Eu2ZnSn3 (space group P63/mmc) by DFT (r2SCAN) => mass per unit volume 7.03 g cm⁻³, E$_{compound}$ − E$_{competing}$ phases 1 meV per atom, atomization energy per atom 3.22 eV per atom, density of states at the Fermi level 0.14 per eV per atom
Sr4CoTaO8 (space group Cmmm) by DFT (r2SCAN) => enthalpy of formation -2.90 eV per atom
CoGa$_{15}$Si$_8$Te$_8$ (space group C2) by r²SCAN+rVV10 => bulk elastic modulus 59 GPa
Mg$_2$CdS$_3$ (space group Fdd2) by DFT (r2SCAN) => E$_b$ (hydrogenic donor) 82.6 meV, orbit radius of a donor electron in the hydrogenic model 12.4 Å, effective static dielectric constant seen by a point charge 7.1
Mg$_2$Au$_5$Al (space group Pbam) by DFT (r2SCAN) => calculated band gap 0.00 eV
MgHgSi$_2$P$_4$ (space group I$\bar{4}$), H at an interstitial site by the study of a defect (r²SCAN, against HSE06's band edges) => defect formation energy E$_f$ (E$_F$ at midgap, most favorable chemical potentials) 1.29 eV
Lu$_6$WO$_{12}$ (space group R$\bar{3}$) by DFT (r2SCAN) => enthalpy of formation -3.58 eV per atom
(10$\bar{1}$1) δ′-NbN surface by DFT (PBEsol) => surface energy γ 2.48 J/m2
Sr$_3$Ga$_2$O$_6$ (space group P1) by TASK => calculated band gap 5.08 eV
YNi2Ga5 (space group Immm) by DFT (r2SCAN) => enthalpy of formation -0.51 eV per atom
alpha-V2O5 (space group Pmmn) by r²SCAN+U => calculated E$_g$ after Li filling 1.29 eV
NbGeSb (space group P4/nmm), H at an interstitial site by DFT-LDA => binding energy E$_b$ of one inserted H atom -0.83 eV, ΔV$_{rel}$(H_i) 3.8 Å3, change in total magnetic moment of the cell on adding one H atom 0.00 Bohr magnetons
Ag$_2$CdGeTeS$_3$ (space group Cm) by DD-RSH-CAM with spin-orbit coupling => calculated lowest direct band-to-band transition energy minus band gap in DD-RSH-CAM 0.07 eV
Rh$_5$Ga$_2$As (space group Pbam) by DFT (r2SCAN) => bulk elastic modulus 204 GPa
Sc$_2$Se$_2$S (space group Fddd) by r²SCAN+rVV10 => magnetic moment per atom 0.00 μ_B/atom
La5SbTe4 (space group I4/mmm) by r²SCAN+rVV10 => volume 33.9 Å³ per atom
SnTe$_5$ (space group P2/m) by optB86b-vdW => Wulff shape elongation 1.001, Wulff shape flatness 1.13, Wulff area fraction of the main facet family 17 %, Wulff-shape surface energy Σγ_hkl A$_{hkl}$/ΣA_hkl 0.37 J/m2, formation energy ΔE$_f$ for a 5 nm crystallite 0.033 eV per atom, sphericity of the equilibrium crystal shape 0.95
Zr$_3$Te (space group I$\bar{4}$) by DFT (r2SCAN) => volume 23.0 Å³ per atom
(001) ScRuSn surface (space group I4/mmm) by DFT (r2SCAN) => DFT-r2SCAN adsorption energy of atomic hydrogen 0.285 eV, ΔE_CO* (r2SCAN) -0.74 eV, r2SCAN adsorption energy of H relative to that of CO 1.03 eV
ScTiN2 (space group P4/mmm) by DFT (r2SCAN) => mass per unit volume 4.85 g cm⁻³, E$_{compound}$ − E$_{competing}$ phases 37 meV per atom, atomization energy per atom 6.60 eV per atom, density of states at the Fermi level 0.28 per eV per atom
HfNb$_3$C$_4$ (space group Pm$\bar{3}$m), sulfur dissolved at low concentration by DFT (r2SCAN) => ΔH$_{sol}$(S on C site) -0.02 eV, ΔH$_{sol}$(S on C site) at saturation 1.57 eV, relaxation volume of S on the C site 11.6 Å3
m-Ni$_4$B$_3$ by RPBE (remark: on (11−2)) => RPBE electric double-layer capacitance 16.8 μF/cm², PZC (RPBE) 0.09 V
InGaS3 (space group Cmc21) by r²SCAN+rVV10 => mass per unit volume 4.18 g cm⁻³, E$_{compound}$ − E$_{competing}$ phases -9 meV per atom, atomization energy per atom 3.77 eV per atom
Ti$_4$TaC$_5$ (space group I4/m) by DFT (r2SCAN) => enthalpy of formation -0.97 eV per atom